DFT results

GGA-PBE predicts that Cd6Se5Te [R3, No. 146] (remark: doubtful: it includes the strain energy of another functional's geometry) has an energy of formation of -0.58 eV per atom. GGA-PBEsol gives AgCuO [Cmcm] an energy of formation of -0.24 eV per atom. GGA-PBE gives the zirconium rhenium sulfide ZrReS4 [P-6m2, No. 187] (remark: doubtful: it includes the strain energy of another functional's geometry) an energy of formation of -0.80 eV per atom. GGA-PBEsol predicts that BaCo2ZrO6 [P4/mmm] has an energy of formation of -1.96 eV per atom. MACE-MPA-0 (machine-learned potential) gives the tantalum niobium germanide Ta2NbGe6 [C222, No. 21] an energy of formation of -0.28 eV per atom. revPBE predicts that GePt6Si2 [P-6, No. 174] (remark: doubtful: it includes the strain energy of another functional's geometry) has an energy of formation of -0.51 eV per atom. GGA-PBE predicts that the indium aluminum nitride InAl5N6 [P31m, No. 157] has an energy of formation of -1.14 eV per atom. GGA-PBE gives Rb4PCl [P-6m2] an energy of formation of -0.69 eV per atom.